DFT results

formula  symmetry  system  theory  remark  isotropic component of the tin-119 hyperfine tensor [MHz]  axial component b of the tin-119 hyperfine tensor (A∥ = A_iso + 2b) [MHz]
rutile stannic oxide  P42/mnm, tetragonal  N on the O site neighboring In on the Sn site (N_O–In_Sn), charge +3, spin 1/2, about C1 symmetry, nucleus: Sn with 6 O at 2.01 to 2.16 Å, 3.18 Å from the atom with the most spin  DD-PBE0 on HSE06 geometries  the isotropic part lacks core polarization  22.1  -1.31